{"formula": "P-4m2 AlInAs2(001) [zincblende (100)] on I4/mmm Ba2ZnN2(001)", "xc": "r2SCAN+rVV10 with HSE06 band edges", "valence band offset Ev(film) − Ev(substrate) [eV]": -0.137, "conduction band offset Ec(film) − Ec(substrate) [eV]": 0.0774}